First-principles data

compound	functional	result
Ga for Si in the film (site 4, with 6 Ti and 2 Si as neighbours) at a contact of amorphous Ti0.50Si0.50 on Si, sample 15	r2SCAN (our DFT code, on VASP's structure, k points: 4)	segregation energy E_seg from the bulk -0.81 eV; electron barrier height shift -0.029 eV
P dopant occupying Si site 1 in layer 1 of an amorphous Ti0.50(Si,Ge)0.50 contact to Si0.5Ge0.5 (3 Ge and 1 Si nearest neighbors, sample 15)	HSE06 + SOC	segregation energy E_seg from the bulk -0.85 eV; electron barrier height shift -0.420 eV
a-Ti0.33Si0.67/Si (contact sample 4, dopant: In_Si, plane 2, site 2, NN: 4 Si)	r2SCAN (VASP, unrelaxed, k points: 2, spin orbit: False)	segregation energy E_seg from the bulk -0.44 eV; electron barrier height shift 0.513 eV
substitutional Sn on Si site 2 (2 Ti and 2 Si neighbors) in layer 1 of the a-Ti0.50Si0.50/Si interface (sample 10)	r2SCAN (our DFT code, on VASP's structure, spin orbit: False)	segregation energy E_seg from the bulk -0.75 eV; electron barrier height shift 0.002 eV
S for Si in plane 4 (site 6, with 4 Si as neighbours) at a contact of amorphous Ti0.50Si0.50 on Si, wide sample 8	r2SCAN (VASP, relaxed, force limit: 0.01)	segregation energy E_seg from the bulk -1.38 eV; electron barrier height shift -0.429 eV; volume increase due to the dopant 4.07 Å³
As_Ge substitutional defect with 3 Ti, 2 Ge and 1 Si neighbours in the a-Ti0.33(Si,Ge)0.67 contact layer on Si0.5Ge0.5 (site 5 of sample 4)	HSE06 + SOC	segregation energy E_seg from the bulk -1.31 eV; electron barrier height shift -0.071 eV
phosphorus dopant replacing silicon at site 7 of atomic plane 4 (coordinated by 4 Si) at the interface between silicon and amorphous Ti0.50Si0.50, wide sample 5	r2SCAN (VASP, unrelaxed)	segregation energy E_seg from the bulk -0.38 eV; electron barrier height shift -0.498 eV
sample 7 of the Si/amorphous Ti0.50Si0.50 junction with Si replaced by B at site 11 of the film (neighbour shell of 7 Ti and 2 Si)	HSE06 + SOC	segregation energy E_seg from the bulk -0.6 eV; electron barrier height shift -0.003 eV
Se-for-Ge substitution at plane 5, site 3 (1 Ge + 3 Si coordination) in a-Ti0.33(Si,Ge)0.67-on-Si0.5Ge0.5 contact sample 4	HSE06 + SOC	segregation energy E_seg from the bulk -0.34 eV; electron barrier height shift -0.553 eV
a-Co0.50Si0.50/Si (contact sample 2, dopant: As_Si, plane 4, site 2, NN: 4 Si)	r2SCAN (our DFT code, on VASP's structure, cells: 2)	segregation energy E_seg from the bulk -0.74 eV; electron barrier height shift -0.810 eV
Sb substituting for Ge in the film of an amorphous Ti0.50(Si,Ge)0.50 contact on Si0.5Ge0.5 (site 3, 1 Ti and 3 Ge neighbors, sample 11)	r2SCAN (VASP, unrelaxed, k points: 4, spin orbit: False)	segregation energy E_seg from the bulk -1.66 eV; electron barrier height shift -0.143 eV
gallium dopant replacing silicon at site 2 of plane 2, next to 1 Ti, 2 Ge and 2 Si atoms, at the interface between Si0.5Ge0.5 and amorphous Ti0.50(Si,Ge)0.50 (sample 2)	HSE06 (VASP, unrelaxed, k points: 2)	segregation energy E_seg from the bulk -0.95 eV; electron barrier height shift 0.305 eV
a-Ti0.50Si0.50/Si contact sample 17 with interstitial As in the film (site 3, neighbors: 4 Ti, 4 Si)	HSE06 + SOC	segregation energy E_seg from the bulk -0.39 eV; electron barrier height shift 0.000 eV
substitutional Sb on Si site 2 (1 Ti and 4 Si neighbors) in layer 2 of the a-Ti0.50Si0.50/Si interface (sample 7)	HSE06 + SOC	segregation energy E_seg from the bulk -0.86 eV; electron barrier height shift -0.220 eV
a-Ni0.50Si0.50/Si (contact sample 3, dopant: As_Si, plane 2, site 1, NN: 4 Si)	r2SCAN (our DFT code, on VASP's structure)	segregation energy E_seg from the bulk -0.93 eV; electron barrier height shift -0.555 eV
amorphous Ti0.50(Si,Ge)0.50 contact to Si0.5Ge0.5 with In replacing Ge in the film (wide sample 4, site 15, neighbouring atoms 5 Ti, 2 Ge and 2 Si)	r2SCAN (VASP, unrelaxed, spin orbit: False)	segregation energy E_seg from the bulk -0.3 eV; electron barrier height shift 0.004 eV
B for Ge in the film (site 5, with 5 Ti and 3 Ge as neighbours) at a contact of amorphous Ti0.50Ge0.50 on Ge, sample 3	HSE06 + SOC	segregation energy E_seg from the bulk 0.34 eV; electron barrier height shift 0.027 eV
Al_Ge substitutional defect with 3 Ti, 1 Ge and 2 Si neighbours in the a-Ti0.33(Si,Ge)0.67 contact layer on Si0.5Ge0.5 (site 6 of sample 3)	r2SCAN (our DFT code, unrelaxed, k points: 2)	segregation energy E_seg from the bulk -0.45 eV; electron barrier height shift 0.033 eV
C dopant occupying Si site 1 in layer 4 of an amorphous Ti0.62(Si,Ge)0.38 contact to Si0.5Ge0.5 (2 Ge and 2 Si nearest neighbors, sample 1)	r2SCAN (VASP, relaxed, k points: 4)	segregation energy E_seg from the bulk -0.01 eV; electron barrier height shift -0.007 eV; volume increase due to the dopant -15.9 Å³
a-Pt0.50Si0.50/Si (contact sample 3, dopant: P_Si, plane 4, site 1, NN: 4 Si)	HSE06 + SOC	segregation energy E_seg from the bulk -0.89 eV; electron barrier height shift -1.024 eV
Sb for Si in plane 3 (site 4, with 4 Si as neighbours) at a contact of amorphous Co0.50Si0.50 on Si, sample 2	HSE06 + SOC	segregation energy E_seg from the bulk -0.92 eV; electron barrier height shift -0.740 eV
P-for-Ge substitution at plane 3, site 2 (3 Ge + 1 Si coordination) in a-Ni0.50(Si,Ge)0.50-on-Si0.5Ge0.5 contact sample 3	r2SCAN (VASP, unrelaxed, k points: 4)	segregation energy E_seg from the bulk -0.79 eV; electron barrier height shift -0.397 eV
a-Ti0.50Si0.50/Si contact sample 1 with interstitial Se in the film (site 2, neighbors: 2 Ti, 6 Si)	r2SCAN (VASP, relaxed, k points: 4)	segregation energy E_seg from the bulk -2.21 eV; electron barrier height shift 0.126 eV; volume increase due to the dopant 18.0 Å³
sample 1 of the Si/amorphous Ti0.62Si0.38 junction with Si replaced by C at site 7 of the film (neighbour shell of 7 Ti and 2 Si)	HSE06 (VASP, unrelaxed)	segregation energy E_seg from the bulk -0.14 eV; electron barrier height shift 0.016 eV